{"formula": "zinc-blende GaAs", "sg": "F-43m", "case": "O on As's site next to Si on Ga's site, charge -1, spin 1/2, about Cs symmetry, nucleus: As with 4 Ga at 2.43 to 2.53 Å, 2.53 Å from the atom with the most spin, mean of 2 alike", "xc": "PBEsol on HSE06 geometries", "remark": "this charge is never the stable one; not a gapped ground state in this method; the isotropic part lacks core polarization; in a test radical the isotropic part was over 25% off the all-electron value", "isotropic part of the ⁷⁵As hyperfine interaction [MHz]": 80.7, "axial component T of the As-75 hyperfine tensor (A∥ = a_iso + 2T) [MHz]": 7.45}